Simulation summary

Q: What does PBEsol on r2SCAN geometries give for manganese impurity atoms dissolved in HfN (No. 225) (Δμ_i ≤ 0 and vacancy E_f ≥ 0 as the only bounds on the rich limits, no limits from other compounds) (remark: not checked against measurements)?
A: The equilibrium E_a for interstitial diffusion from the ground-state site, Hf-rich is 5.26 eV and the equilibrium E_a for interstitial diffusion from the ground-state site, N-rich is 7.15 eV.

Task: estimate the PBEsol on r2SCAN geometries result for dissolved Ru in Ta4N3 (I4/mmm) (an ordered alloy, rich limits set by the pure elements or spontaneous vacancies, ignoring other compounds) (remark: not checked against measurements; this route is in doubt).
Answer: equilibrium E_a for interstitial diffusion from the ground-state site, Ta-rich 6.85 eV and equilibrium E_a for interstitial diffusion from the ground-state site, N-rich 7.85 eV

Task: estimate the DFT (r2SCAN) result for cobalt impurity atoms dissolved in ZrB₂ (No. 191) (Δμ_i ≤ 0 and vacancy E_f ≥ 0 as the only bounds on the rich limits, no limits from other compounds) (remark: not checked against measurements; may not be converged with the cell's size; this route is in doubt).
Answer: equilibrium E_a for interstitial diffusion from the ground-state site, Zr-rich 6.47 eV and equilibrium E_a for interstitial diffusion from the ground-state site, B-rich 6.46 eV

Task: estimate the RPBE on r2SCAN geometries result for titanium impurity atoms dissolved in WN (No. 221) (Δμ_i ≤ 0 and vacancy E_f ≥ 0 as the only bounds on the rich limits, no limits from other compounds) (remark: not checked against measurements; this route is in doubt).
Answer: equilibrium E_a for interstitial diffusion from the ground-state site, W-rich 6.05 eV and equilibrium E_a for interstitial diffusion from the ground-state site, N-rich 6.05 eV

Q: What does PBEsol on r2SCAN geometries give for nickel impurity atoms dissolved in Ti₂N (No. 136) (Δμ_i ≤ 0 and vacancy E_f ≥ 0 as the only bounds on the rich limits, no limits from other compounds) (remark: not checked against measurements)?
A: The equilibrium E_a for interstitial diffusion from the ground-state site, Ti-rich is 0.97 eV and the equilibrium E_a for interstitial diffusion from the ground-state site, N-rich is 2.60 eV.

Q: What does DFT (r2SCAN) give for dissolved Co in Nb2N (P-31m) (rich limits set by the pure elements or spontaneous vacancies, ignoring other compounds) (remark: not checked against measurements; this route is in doubt)?
A: The equilibrium E_a for interstitial diffusion from the ground-state site, Nb-rich is 2.46 eV and the equilibrium E_a for interstitial diffusion from the ground-state site, N-rich is 4.04 eV.

Task: estimate the PBEsol on r2SCAN geometries result for silver impurity atoms dissolved in Ta (No. 229) (remark: the same calculation in r2SCAN missed its lab check).
Answer: equilibrium E_a for interstitial diffusion, from the ground-state site 4.89 eV

Q: What does DFT (r2SCAN) give for silver impurity atoms dissolved in ZrN (No. 225) (Δμ_i ≤ 0 and vacancy E_f ≥ 0 as the only bounds on the rich limits, no limits from other compounds) (remark: not checked against measurements)?
A: The equilibrium E_a for interstitial diffusion from the ground-state site, Zr-rich is 7.31 eV and the equilibrium E_a for interstitial diffusion from the ground-state site, N-rich is 9.52 eV.

Q: What does RPBE on r2SCAN geometries give for magnesium impurity atoms dissolved in TaSi₂ (No. 180) (Δμ_i ≤ 0 and vacancy E_f ≥ 0 as the only bounds on the rich limits, no limits from other compounds) (remark: not checked against measurements)?
A: The equilibrium E_a for interstitial diffusion from the ground-state site, Ta-rich is 5.54 eV and the equilibrium E_a for interstitial diffusion from the ground-state site, Si-rich is 4.90 eV.

Q: What does RPBE on r2SCAN geometries give for tungsten impurity atoms dissolved in Ti₅Si₃ (No. 193) (Δμ_i ≤ 0 and vacancy E_f ≥ 0 as the only bounds on the rich limits, no limits from other compounds) (remark: not checked against measurements)?
A: The equilibrium E_a for interstitial diffusion from the ground-state site, Ti-rich is 3.34 eV and the equilibrium E_a for interstitial diffusion from the ground-state site, Si-rich is 4.54 eV.

Q: What does optB86b-vdW on r2SCAN geometries give for molybdenum impurity atoms dissolved in NbN (No. 187) (Δμ_i ≤ 0 and vacancy E_f ≥ 0 as the only bounds on the rich limits, no limits from other compounds) (remark: not checked against measurements)?
A: The equilibrium E_a for interstitial diffusion from the ground-state site, Nb-rich is 12.06 eV and the equilibrium E_a for interstitial diffusion from the ground-state site, N-rich is 14.73 eV.

Q: What does RPBE on r2SCAN geometries give for tungsten impurity atoms dissolved in TiSi₂ (No. 70) (Δμ_i ≤ 0 and vacancy E_f ≥ 0 as the only bounds on the rich limits, no limits from other compounds) (remark: not checked against measurements)?
A: The equilibrium E_a for interstitial diffusion from the ground-state site, Ti-rich is 3.83 eV and the equilibrium E_a for interstitial diffusion from the ground-state site, Si-rich is 5.38 eV.

Q: What does optB86b-vdW on r2SCAN geometries give for silicon impurity atoms dissolved in TaC (No. 225) (Δμ_i ≤ 0 and vacancy E_f ≥ 0 as the only bounds on the rich limits, no limits from other compounds) (remark: not checked against measurements)?
A: The equilibrium E_a for interstitial diffusion from the ground-state site, Ta-rich is 7.69 eV and the equilibrium E_a for interstitial diffusion from the ground-state site, C-rich is 8.28 eV.

Q: What does DFT (r2SCAN) give for dissolved Cu in TiC (Fm-3m) (rich limits set by the pure elements or spontaneous vacancies, ignoring other compounds) (remark: not checked against measurements)?
A: The equilibrium E_a for interstitial diffusion from the ground-state site, Ti-rich is 4.81 eV and the equilibrium E_a for interstitial diffusion from the ground-state site, C-rich is 4.01 eV.

Task: estimate the RPBE on r2SCAN geometries result for titanium impurity atoms dissolved in WSi₂ (No. 139) (Δμ_i ≤ 0 and vacancy E_f ≥ 0 as the only bounds on the rich limits, no limits from other compounds) (remark: not checked against measurements; may not be converged with the cell's size; this route is in doubt).
Answer: equilibrium E_a for interstitial diffusion from the ground-state site, W-rich 7.74 eV and equilibrium E_a for interstitial diffusion from the ground-state site, Si-rich 8.65 eV

Task: estimate the PBEsol on r2SCAN geometries result for molybdenum impurity atoms dissolved in TaN (No. 187) (Δμ_i ≤ 0 and vacancy E_f ≥ 0 as the only bounds on the rich limits, no limits from other compounds) (remark: not checked against measurements; a lower, disordered structure isn't counted; this route is in doubt).
Answer: equilibrium E_a for interstitial diffusion from the ground-state site, Ta-rich 14.09 eV and equilibrium E_a for interstitial diffusion from the ground-state site, N-rich 16.75 eV